Computed values

When a substitutional platinum impurity at the palladium site in Pd2Ca6Ge (P31m) (1 out of 6) is calculated with r2SCAN+SOC (remark: doubtful: it includes the strain energy of another functional's geometry), the substitution energy is -0.72 eV.